Simulation summary

bare Si(100), with buckled dimers (p(2×2)) versus amorphous Al2O3 with 7.2 OH per nm², initial uptake of PCl3 with no inhibitor, precursor at 10 Pa / transition-state theory on r2SCAN+rVV10 (no better than guessing on published processes) (remark: this method missed its lab check on sticking probabilities; first steps on ideal surfaces, not a film's selectivity; one patch of a glass that a learned potential made; the limits are for a further step that takes 1 s or no time; the slab has a lower form; this approach missed its lab check on selectivity; uptake on Al2O3 may be too low; uptake on bare Si may be too high) / lower limit on log10 of the uptake rate on the bare Si surface normalized to that on Al₂O₃ at 400 °C 0.0 / lower limit on log10 of the uptake rate on the bare Si surface normalized to that on Al₂O₃ at 500 °C 0.0 / lower limit on log10 of the uptake rate on the bare Si surface normalized to that on Al₂O₃ at 600 °C 0.0 / upper limit of log10 selectivity (ratio of uptake rates) for bare Si over Al₂O₃ at 400 °C 6.1 / upper limit of log10 selectivity (ratio of uptake rates) for bare Si over Al₂O₃ at 500 °C 5.9 / upper limit of log10 selectivity (ratio of uptake rates) for bare Si over Al₂O₃ at 600 °C 5.8